Simulation summary

crystal & space group & case & functional & result \\
\hline
yttrium hafnium nitride (Y$_2$Hf$_2$N$_3$) & C2/m & neutral N-site vacancy (next to 3 Hf and 3 Y), periodic cell with 35 atoms & HSE06 & density of states within about 0.4 eV of the Fermi level 0.320 states/eV per atom \\
Ta-W-Ru compound Ta$_4$W$_3$Ru & Pmmm & neutral N interstitial, periodic cell with 32 atoms & HSE06 & density of states within about 0.4 eV of the Fermi level 0.382 states/eV per atom \\
Fe-Al compound Fe$_7$Al$_2$ & P$\bar{3}$m1 & neutral Al-site vacancy, periodic cell with 36 atoms & HSE06 & density of states within about 0.4 eV of the Fermi level 0.343 states/eV per atom; spin polarisation near the Fermi level -28.52 %; net spin moment of the cell 73.07 μB; largest spin moment on one atom 3.020 μB \\
Cu-Ti-Bi compound CuTi$_2$Bi$_3$ & P$\bar{4}$m2 & neutral Bi-on-Ti antisite defect, periodic cell with 24 atoms & r²SCAN & density of states within about 0.4 eV of the Fermi level 0.629 states/eV per atom \\
Mg-Rh-Zn compound MgRh$_2$Zn$_3$ & P2$_1$/m & - & HSE06 & density of states within about 0.4 eV of the Fermi level 0.282 states/eV per atom \\
Ca6RuO8 & Fm-3m & V substituting for Ru, 1 in 4 & r²SCAN & density of states within about 0.4 eV of the Fermi level 0.195 states/eV per atom; spin polarisation near the Fermi level -27.88 %; net spin moment of the cell 6.441 μB; largest spin moment on one atom 1.260 μB \\
aluminum zirconium carbide (Al$_4$Zr$_2$C$_5$) & R$\bar{3}$m & - & SCAN & density of states within about 0.4 eV of the Fermi level 0.152 states/eV per atom \\
V8Au2AlSiB4 & Imm2 & - & LDA & density of states within about 0.4 eV of the Fermi level 0.557 states/eV per atom \\